Computed values

ωB97M-V//r²SCAN+rVV10 with a CCSD(T) cluster correction run on a-SiO2 surface, OH coverage 4.1 nm⁻², reaction O-H* + SiMe3(NC4H8) → O-SiMe2(NC4H8)* + CH4 (first ligand exchange), 1.45 nm² surface cell (remark: not checked against measurements; one patch of a glass that a learned potential made; the reference surface relaxed to a lower form) finished: adsorption energy before reaction, E(adsorbed) − E(separated) = -1.10 eV, reaction energy with both reactants and products at infinite separation = -1.84 eV, ΔE_rxn from the separated reactants to the adsorbed products, prior to desorption = -1.97 eV, desorption energy of the gas-phase product = 0.13 eV
HSE06-D3(BJ)//r²SCAN+rVV10 run on hydrogen-passivated Si(100)-2×1 surface with one hydrogen atom on each dimer atom, etch step (*Si)2(*SiH)SiH + HCl(g) → (*Si)2SiHCl + *SiH2 (HCl breaking the Si-Si dimer bond; biaxially strained by -2%), 1.14 nm² surface cell (remark: not checked against measurements) finished: E_ads = E(surface + reactant) − E(surface) − E(reactant) = -0.18 eV, ΔE (separated reactants → product) = -0.88 eV